First-principles data

[r2SCAN+rVV10] Si(100)-(2×1), with one NH2 and one H on each dimer, and every NH2 on the same side of the row, etch step (*Si)2(*SiH)Si(NH2) + HBr(g) → (*Si)2(*SiH)SiBr + NH3(g) (HBr replacing NH2), 1.18 nm² cell (remark: its k-points omit Γ, so the gap may be too wide): computed energy gap Eg of the thin slab with its surface states prior to the reaction = 1.52 eV, computed thin-slab E_gap incl. surface states after reaction and desorption of any volatile product = 1.56 eV
[r2SCAN+rVV10] (101) surface of α-cristobalite SiO2 with 4.9 Q³ silanols per nm², reaction O-SiHMe2* + H → O-SiHMe(CH2)* + H2 (hydrogen abstraction by a radical; following O-H* + SiH2Me2 → O-SiHMe2* + H2; the grafted Si is bonded to one O of the surface), 1.63 nm² supercell: computed initial band gap Eg of the thin slab with its surface states = 6.19 eV, computed thin-slab band gap with surface states for the activated complex = 2.52 eV, computed energy gap of the reacted thin slab including surface states once any gaseous product has left = 3.10 eV